{"compound": "melt-quenched amorphous InGaZnO4 (quench rate 3 K/ps)", "system": "In atom (neighbours O at 2.06, 2.08, 2.12, 2.16 and 2.24 Å; nearest metal Ga at 3.13 Å; 4.81 Å from the defect) at an O vacancy holding one H (charge 0; as H on metal; the missing O was bonded to 1 In, 1 Ga and 2 Zn; nearest metals Ga at 2.0 Å, In at 2.1 Å, Zn at 2.1 Å, Ga at 2.9 Å and Zn at 3.3 Å)", "method": "HSE06 on r²SCAN geometries", "remark": "a learned potential made the glass; this form is never the stable one in HSE06", "s-orbital spin population in the atom's PAW sphere [electrons]": 0.001, "p spin population ρ_p inside the atom's PAW sphere [electrons]": 0.001, "spin-up minus spin-down d occupation in the atom's PAW sphere [electrons]": 0.000}
{"compound": "reaction Ru(acac)* → Ru* + acac* on Al/Ru-terminated RuAl(110)", "system": "acac: acetylacetonate", "method": "harmonic transition-state theory on r²SCAN+rVV10//rev-vdW-DF2", "remark": "the same calculation in rev-vdW-DF2 missed its lab check on barriers; the slab's lower magnetic state isn't used", "log10 k_fwd (s⁻¹) at 200 °C": 6.2, "log10 k_fwd (s⁻¹) at 300 °C": 7.3, "log10 k_fwd (s⁻¹) at 400 °C": 8.0, "log10 of the reverse reaction rate per site in s⁻¹ at unit coverages and 300 °C": 7.4}
{"compound": "bare tetragonal SrTiO3(001), SrO-ended", "system": "ordered monolayer of the carboxylic acid C13H26O2 (R-COOH → RCOO* + H*, R = dodecyl, H* on a surface anion), 4.95 × 10¹⁴ molecules/cm², 3 per cell", "method": "r²SCAN+rVV10 on rev-vdW-DF2 geometries", "remark": "this kind of calculation missed its lab check; such changes were mostly too negative; includes a rearrangement of the surface", "surface-dipole contribution to the work function change on coating (vacuum-level step, no band bending) [eV]": 2.17}
{"compound": "NH* + O* → OH* + N* on Si-terminated HfSi(210) (axes b < c < a)", "method": "harmonic transition-state theory on r²SCAN+rVV10//rev-vdW-DF2", "remark": "the same calculation in rev-vdW-DF2 missed its lab check on barriers", "log10(k_f/s⁻¹) at 200 °C, per site at unit coverages": -6.4, "log10(k_f/s⁻¹) at 300 °C, per site at unit coverages": -3.0, "log10(k_f/s⁻¹) at 400 °C, per site at unit coverages": -0.6, "log10 of the reverse reaction rate per site in s⁻¹ at unit coverages and 300 °C": 6.1}